Compound  Case  Method  Remark  Bond length d(O-Ga) [Å]  Bond length d(O-Zn) [Å]  Bond length d(O-In) [Å]
clean surface of InGaZnO4 in the amorphous phase  surface O atom (bonded to Ga, Zn and In; 2.1 Å below the surface's top heavy atom)  r2SCAN+rVV10  one small patch, and a learned potential made the glass  1.83  1.90  2.16